{"compound": "intermetallic Ti2NbAl5", "space_group": "I4/mmm, no. 139", "method": "MS2", "density of states N(E) averaged over approximately E_F ± 0.2 eV [states/eV per atom]": 0.585}
{"compound": "intermetallic Hf2Ni2Au", "space_group": "P4/mbm, no. 127", "method": "HISS", "density of states N(E) averaged over approximately E_F ± 0.2 eV [states/eV per atom]": 0.320}
{"compound": "In5N3As2", "space_group": "I4/mmm, no. 139", "method": "PBEsol", "density of states N(E) averaged over approximately E_F ± 0.2 eV [states/eV per atom]": 0.408}
{"compound": "intermetallic Hf2W3Ni", "space_group": "C2, no. 5", "system": "under 8 GPa", "method": "HSE06", "density of states N(E) averaged over approximately E_F ± 0.2 eV [states/eV per atom]": 0.532}
{"compound": "intermetallic RuCo2Pt4Ni", "space_group": "P2/m, no. 10", "method": "r2SCAN", "density of states N(E) averaged over approximately E_F ± 0.2 eV [states/eV per atom]": 0.858, "spin polarisation of the electronic states near the Fermi level [%]": -32.17, "maximum site-projected spin moment [μ_B]": 2.169}
{"compound": "yttrium manganese palladium germanide (YMnPdGe2)", "space_group": "I-4m2, no. 119", "method": "LDA", "density of states N(E) averaged over approximately E_F ± 0.2 eV [states/eV per atom]": 0.816, "spin polarisation of the electronic states near the Fermi level [%]": -11.74, "maximum site-projected spin moment [μ_B]": 2.775}
{"compound": "intermetallic TaCoAg", "space_group": "Cmcm, no. 63", "system": "ε_[010] = +1.6%, uniaxial", "method": "TASK", "density of states N(E) averaged over approximately E_F ± 0.2 eV [states/eV per atom]": 0.519}
{"compound": "intermetallic NbCu", "space_group": "P4/mmm, no. 123", "method": "AM05", "density of states N(E) averaged over approximately E_F ± 0.2 eV [states/eV per atom]": 0.868, "Fermi-surface average of v_F [10⁵ m/s]": 5.097}
{"compound": "intermetallic TiCu2", "space_group": "Cmcm, no. 63", "method": "PBEsol", "density of states N(E) averaged over approximately E_F ± 0.2 eV [states/eV per atom]": 0.550}
{"compound": "intermetallic LuScNi2Ga4", "space_group": "Amm2, no. 38", "method": "HSE12", "density of states N(E) averaged over approximately E_F ± 0.2 eV [states/eV per atom]": 0.289}
{"compound": "intermetallic TiNi4Au", "space_group": "F-43m, no. 216", "system": "under 10 GPa", "method": "SCAN", "density of states N(E) averaged over approximately E_F ± 0.2 eV [states/eV per atom]": 0.583}
{"compound": "AlAsS2", "space_group": "P2/c, no. 13", "system": "under 3 GPa", "method": "r2SCAN", "density of states N(E) averaged over approximately E_F ± 0.2 eV [states/eV per atom]": 0.151}
{"compound": "intermetallic Y3NiAg2", "space_group": "P4/mmm, no. 123", "method": "WC", "density of states N(E) averaged over approximately E_F ± 0.2 eV [states/eV per atom]": 0.792}
{"compound": "Ta2Mo5", "space_group": "I4/mmm", "method": "HSE12s", "density of states N(E) averaged over approximately E_F ± 0.2 eV [states/eV per atom]": 0.387}
{"compound": "strontium niobium sulfide (SrNbS3)", "space_group": "Pm-3m, no. 221", "method": "rMS-RPBEl", "density of states N(E) averaged over approximately E_F ± 0.2 eV [states/eV per atom]": 0.282}
{"compound": "palladium selenide (Pd2Se3)", "space_group": "R-3m, no. 166", "system": "constrained to the Pd2Te3 lattice", "method": "r2SCAN+rVV10", "density of states N(E) averaged over approximately E_F ± 0.2 eV [states/eV per atom]": 0.383}
{"compound": "ruthenium boride (Ru2B3)", "space_group": "P63/mmc, no. 194", "system": "(11-20) in-plane biaxial strain of +2%", "method": "PBEsol", "density of states N(E) averaged over approximately E_F ± 0.2 eV [states/eV per atom]": 0.221, "strain energy per atom [meV/atom]": 15.57, "avg. in-plane stress (+ = tension) [GPa]": 13.36}
{"compound": "Ti3HfC4", "space_group": "Cmmm", "system": "-3% biaxial strain in the (001) plane, other dimensions held", "method": "LDA", "density of states N(E) averaged over approximately E_F ± 0.2 eV [states/eV per atom]": 0.149}
{"compound": "intermetallic V2FePt5", "space_group": "Cmmm, no. 65", "method": "TM", "remark": "doubtful", "density of states N(E) averaged over approximately E_F ± 0.2 eV [states/eV per atom]": 0.758, "spin polarisation of the electronic states near the Fermi level [%]": -46.29, "maximum site-projected spin moment [μ_B]": 2.823}
{"compound": "U2N2Te", "space_group": "I4/mmm", "system": "+5.4% shear strain between [100] and [001]", "method": "LDA", "density of states N(E) averaged over approximately E_F ± 0.2 eV [states/eV per atom]": 1.693, "spin polarisation of the electronic states near the Fermi level [%]": 94.00, "maximum site-projected spin moment [μ_B]": 1.447}
{"compound": "molybdenum gallium carbide (Mo2Ga2C)", "space_group": "P63/mmc, no. 194", "system": "ε_[0001] = -0.8%, uniaxial", "method": "PBEsol", "density of states N(E) averaged over approximately E_F ± 0.2 eV [states/eV per atom]": 0.402, "strain energy per atom [meV/atom]": 0.766, "uniaxial stress (+ tensile, − compressive) [GPa]": -2.388}
{"compound": "MoTlOF2", "space_group": "P4/mmm, no. 123", "method": "MS0", "density of states N(E) averaged over approximately E_F ± 0.2 eV [states/eV per atom]": 0.366, "spin polarisation of the electronic states near the Fermi level [%]": -36.59}
{"compound": "CaCuO2", "space_group": "Cmmm", "method": "LDA", "density of states N(E) averaged over approximately E_F ± 0.2 eV [states/eV per atom]": 0.273}
{"compound": "intermetallic URhAl", "space_group": "P-62m, no. 189", "system": "ε_[0001] = +2.25%, uniaxial", "method": "r2SCAN", "density of states N(E) averaged over approximately E_F ± 0.2 eV [states/eV per atom]": 0.920, "spin polarisation of the electronic states near the Fermi level [%]": 40.67, "maximum site-projected spin moment [μ_B]": 2.178, "experiment": "unstrained URhAl (ZrNiAl type, P-62m): ordered moment 0.94 μB (for U, polarized neutron diffraction)"}
{"compound": "CaF2-type nickel disilicide", "method": "PBEsol+SOC", "density of states N(E) averaged over approximately E_F ± 0.2 eV [states/eV per atom]": 0.297, "Fermi-surface average of v_F [10⁵ m/s]": 6.517}
{"compound": "eta-AuSn4", "space_group": "Ccce, no. 68", "system": "input structure: Ccce (No. 68)", "method": "LAK", "density of states N(E) averaged over approximately E_F ± 0.2 eV [states/eV per atom]": 0.379}
{"compound": "intermetallic ScPt2Ni", "space_group": "I4/mmm, no. 139", "method": "r2SCAN", "density of states N(E) averaged over approximately E_F ± 0.2 eV [states/eV per atom]": 1.014, "Fermi-surface average of v_F [10⁵ m/s]": 2.469, "spin polarisation of the electronic states near the Fermi level [%]": -68.52, "maximum site-projected spin moment [μ_B]": 0.729}
{"compound": "BaPbAu2As2", "space_group": "P-3m1", "method": "MVS", "density of states N(E) averaged over approximately E_F ± 0.2 eV [states/eV per atom]": 0.123}
{"compound": "Fe4Pt4Ni", "space_group": "I4/mmm", "system": "at 4 GPa", "method": "PBEsol", "density of states N(E) averaged over approximately E_F ± 0.2 eV [states/eV per atom]": 1.041, "spin polarisation of the electronic states near the Fermi level [%]": -47.90, "maximum site-projected spin moment [μ_B]": 2.834}
{"compound": "magnesium hafnium nitride (MgHf4N5)", "space_group": "I4/m, no. 87", "system": "ε_[001] = +0.75%, uniaxial", "method": "PBEsol", "density of states N(E) averaged over approximately E_F ± 0.2 eV [states/eV per atom]": 0.209, "strain energy per atom [meV/atom]": 1.048, "uniaxial stress (+ tensile, − compressive) [GPa]": 4.089}
{"compound": "Sn2Cd2S3Te", "space_group": "P4mm, no. 99", "method": "SCAN", "density of states N(E) averaged over approximately E_F ± 0.2 eV [states/eV per atom]": 0.075}
{"compound": "barium rhodate", "space_group": "P63/mmc, no. 194", "method": "LDA+SOC", "density of states N(E) averaged over approximately E_F ± 0.2 eV [states/eV per atom]": 0.506}